Simulation summary

Sn$_{2}$CdMgO$_{6}$ (R3, No. 146), ε$_{biax}$ = +1% in the (0001) plane, all other strains zero; HSE06@PBE; calculated minimum vertical band gap: 3.299 eV
KCsO (F-43m, No. 216), -0.8% equibiaxial strain in (111); WC; calculated minimum vertical band gap: 2.579 eV